Computed values

vdW-DF3-opt1 predicts that tetragonal V3Mo2 in I4/mmm, tetragonal has an E_f of -0.1 eV atom⁻¹.

rVV10 gives triclinic Hf2Se4BrCl3 in P1, triclinic an E_f of -1.3 eV atom⁻¹.

PBEsol gives GeTiO4 in Cmmm an E_f of -2.4 eV atom⁻¹.

SCAN gives Mo3S4SeTe in Cm (remark: doubtful: it includes the strain energy of another functional's geometry) an E_f of -0.8 eV atom⁻¹.

PBEsol predicts that rhombohedral Ga2Sc2AlN5 in R3m, rhombohedral has an E_f of -1.1 eV atom⁻¹.

HSE06 gives hexagonal V5WN6 in P-62m, hexagonal (remark: doubtful: it includes the strain energy of another functional's geometry) an E_f of -1.2 eV atom⁻¹.

HSE06 predicts that rhombohedral Mg2Cd3S3Te2 in R3m, rhombohedral has an E_f of -0.9 eV atom⁻¹.

PET-MAD-S 1.6 (machine-learned potential) predicts that trigonal HgZn3Se3Te in P3m1, trigonal has an E_f of -0.6 eV atom⁻¹.

PET-MAD-S 1.6 (machine-learned potential) predicts that trigonal NbWSiC3 in P3m1, trigonal has an E_f of 0.1 eV atom⁻¹.

HSE06 predicts that orthorhombic Sc2Pd2HgAu in Amm2, orthorhombic has an E_f of -0.9 eV atom⁻¹.

PBEsol gives Co4MnNi3B4 in Amm2 an E_f of -0.3 eV atom⁻¹.

PBEsol predicts that monoclinic Ti2N2O in C2/m, monoclinic (remark: doubtful: two programs disagree under PBEsol) has an E_f of -2.0 eV atom⁻¹.

PET-OMAD-S (machine-learned potential) gives monoclinic Bi4As2Se3S in Cm, monoclinic an E_f of -0.2 eV atom⁻¹.

HSE06 gives monoclinic BaSr4N2S2 in C2/m, monoclinic an E_f of -1.2 eV atom⁻¹.

LDA predicts that InGa2SbAs2 in Imm2 has an E_f of -0.2 eV atom⁻¹.

LDA gives Y2NiAuC in P4/mmm an E_f of -0.6 eV atom⁻¹.